Calculated properties

gas-phase formation of MoF4 and HCl from MoClF3 and HF by protonolysis; r2SCAN-D4//ωB97X-D3(BJ) (remark: the same calculation in ωB97M-V missed its lab check on transition metals' reaction enthalpies); reaction enthalpy at 298 K: 15.8 kJ/mol
aqueous conversion of [Cd(C2H4NO2)(OH)(H2O)4] (octahedral, singlet, ligand bound by 1 amine N) to [Cd(C2H4NO2)(OH)(H2O)] (tetrahedral, singlet, ligand bound by 1 amine N and 1 carboxyl O), balanced by liquid water; ligand, in any protonation state: glycinate; PBE0-D3(BJ)/SMD//B3LYP-D4 with no outer waters (remark: not checked against measurements); standard Gibbs energy change at 25 °C: -31.3 kJ/mol
amorphous InZnO_x (In/Zn = 2/1), In atom (neighbours O at 2.08, 2.11, 2.17, 2.25 and 2.35 Å; H at 1.81 Å; nearest metal Zn at 3.03 Å; 1.81 Å from the defect) at interstitial H (charge -1; as H on metal; nearest metals In at 1.8 Å, In at 1.8 Å, In at 3.2 Å, In at 3.5 Å and In at 3.6 Å); r2SCAN ΔSCF (remark: not checked against measurements; a learned potential made the glass; usually not the lowest form at this charge; includes a lasting rearrangement of the glass; without the cell's charged background, about 0.2 eV higher per unit of positive charge); core-level In 3d binding-energy shift (relative to its element's mean in the defect-free film): -0.27 eV
wurtzite gallium nitride (P63mc), Be–Fe complex (Be_i–Fe_Ga), charge +1, Cs symmetry, local vibrational mode: the highest of 7; HSE06 at r2SCAN's lattice; harmonic wavenumber: 911 cm-1
bixbyite scandia, O vacancy, net spin 0 μB at charge +2 and 1 μB at charge +1; DFT-HSE06; mass-weighted displacement ΔQ between the charge states (+2/+1): 2.03 amu^½ Å; largest displacement of an atom between the charge states (+2/+1): 0.15 Å
bilayer of GaSe-type GaInS2 (S-Ga-In-S from the bottom) on SnSe2 in AbC CbbC stacking, sites lettered from the bottom, anions in capitals, strained to a common lattice; HSE06-D3(BJ) on r2SCAN+rVV10 geometries (remark: not checked against measurements; sensitive to the layer spacing, which this method didn't relax); energy relative to AbC AccA stacking: 105.33 meV per unit cell
zinc blende cadmium telluride (F-43m), substitutional Pd impurity at the Cd site, net spin 3 μB at charge +1 and 2 μB at charge 0; DFT-r2SCAN (remark: from an extrapolated curve; such barriers missed their lab check, and real ones can be far lower); classical capture barrier from the configuration-coordinate curves (electron capture at charge +1): 1.06 eV
the first intermediate in the aqueous cleavage of the Sc-O bond of Sc(OH)2(H2O)-OSi(OH)3 (a cluster model of a silicate of Sc) by F⁻, 3 further explicit waters, etchant at 1 mol/L, a path on which the metal first binds the new group; at this point: with the bond whole and a new group other than water on the metal; B3LYP-D4/C-PCM; Sc-O distance (bond to the leaving group): 2.099 Å; Sc-F distance (new bond): 1.977 Å; angle between the new bond and the bond to the leaving group: 164 degrees
amorphous oxide with a metal composition of In:Ga:Zn = 1:4:1, H atom (of a hydroxyl; nearest O at 1.002 and 1.77 Å; its O has Ga at 1.97 Å (which has 4 O), Ga at 2.04 Å (4 O), Zn at 2.09 Å (4 O)) at interstitial H (charge -1; as a hydroxyl; nearest metals Ga at 2.3 Å, Zn at 2.6 Å, Ga at 2.6 Å, In at 2.8 Å and Zn at 2.9 Å); DFT-r2SCAN (remark: such values missed their lab check, which had only other elements; a learned potential made the glass; metals trap two of the electrons, and in HSE06 such forms are almost never as stable as charge +1; includes a lasting rearrangement of the glass); quadrupole coupling C_Q of ²H: 0.196 MHz; field-gradient asymmetry η: 0.06
the aqueous cleavage of the Si-N bond of Si(NH2)(OH)2-NHSiH3 (a cluster model of silicon nitride) by HF with H3PO4, 3 further explicit waters, etchant at 1 mol/L, its parts already together, associative path; LC-ωPBE-D3(BJ)/SMD//B3LYP-D4 (remark: this method missed its lab check; the change with temperature is unreliable; probably overstates the barrier, as another protonated group would leave first; ωB97M-V's Si-N barriers are far below those from measured etch rates); log10 of the Eyring rate per bond in s⁻¹ (80 °C, 1 mol/L of preassociated etchant): 4.0; log10 of the Eyring rate per bond in s⁻¹ (160 °C, 1 mol/L of preassociated etchant): 5.9
rhombohedral LAO, Si–N complex (Si_Al–N_O), in its lowest form at each charge; DFT-HSE06 (remark: rough, as the host's stress is far from linear; not checked against measurements); change in formation energy at a hydrostatic volume change of -1.5% (charge +4, Fermi level at the valence band top): 281 meV; change in formation energy at a hydrostatic volume change of +1.5% (charge +4, Fermi level at the valence band top): -285 meV; change in formation energy at +2% biaxial strain in the (001) plane (charge +4, Fermi level at the valence band top): -276 meV; change in formation energy at -1% strain under uniaxial stress along [100] in the most favourable orientation (charge +4, Fermi level at the valence band top): 321 meV
C-type yttria, substitutional F impurity at the O site, net spin 1 μB at charge 0 and 0 μB at charge -1, in a metastable form at charge -1; HISS (remark: a lower electronic state was found; such values missed their lab check); relaxation energy (charge 0, from the geometry of charge -1): 0.97 eV; Huang Rhys factor (charge 0, from the geometry of charge -1): 23; effective phonon energy (charge 0, along the 0/-1 configuration coordinate): 35 meV; relaxation energy (charge -1, from the geometry of charge 0): 0.79 eV; Huang Rhys factor (charge -1, from the geometry of charge 0): 19; effective phonon energy (charge -1, along the 0/-1 configuration coordinate): 33 meV